First-principles data

Q: What does r²SCAN+rVV10 give for a sheet of WMoS3Se (remark: doubtful)?
A: The ionization energy is 6.06 eV.

Q: What does DFT (LDA) give for Al2GaScN4 (Pm) (remark: doubtful: it includes the strain energy of another functional's geometry)?
A: The energy of formation is -1.67 eV/atom.